DFT results

Co2Ni7 (space group P-31m) was studied in DFT-r2SCAN, where its bulk modulus B equals 223 GPa. CoSn3 (space group Cmce, #64) was studied in DFT-r2SCAN, where its bulk modulus B equals 51 GPa.